DFT results

HSEsol run on CsTlPdS2 [Cm] finished: maximum zone-centre phonon frequency ω_max of the modelled cell = 344.6 cm^-1
PET-OMat-S (machine-learned potential) run on PtAu2Hg [Cmm2] finished: maximum zone-centre phonon frequency ω_max of the modelled cell = 142.3 cm^-1
r²SCAN+D3(BJ)-ATM run on Ca4ClF3At4 [No. 121] finished: maximum zone-centre phonon frequency ω_max of the modelled cell = 317.0 cm^-1
rigid-ion Morse (force field) run on SnTi2Ca2SiO10 [No. 5] finished: maximum zone-centre phonon frequency ω_max of the modelled cell = 941.6 cm^-1
r2SCAN run on KRbAsOF5 [Imm2] finished: maximum zone-centre phonon frequency ω_max of the modelled cell = 873.4 cm^-1, ΔE_mix vs. I4mm Rb2AsOF5 and I4mm K2AsOF5 = 4.179 meV/atom
r2SCAN run on Bi5ZnBa4 [No. 12] (remark: doubtful: the cell's symmetry or starting geometry may have kept it from a lower structure) finished: maximum zone-centre phonon frequency ω_max of the modelled cell = 190.8 cm^-1
PET-OMAD-S (machine-learned potential) run on Ga4NP2As [No. 25] finished: maximum zone-centre phonon frequency ω_max of the modelled cell = 534.8 cm^-1
r2SCAN run on lead telluride [No. 194] finished: maximum zone-centre phonon frequency ω_max of the modelled cell = 107.8 cm^-1